- cubic gallium arsenide, Os-on-Ga substitution (Os<sub>Ga</sub>), charge 0, spin 1/2, about C3v symmetry, nucleus: As with 4 Ga at 2.45 Å, 6.12 Å from the atom with the most spin, mean of 3 alike: HSE06 (remark: sensitive to the k-mesh; the isotropic part lacks core polarization; in a test radical the isotropic part was over 25% off the all-electron value) Fermi contact hyperfine constant of ⁷⁵As 51.6 MHz, axial hyperfine interaction parameter b for ⁷⁵As (where A∥ = a + 2b) 2.59 MHz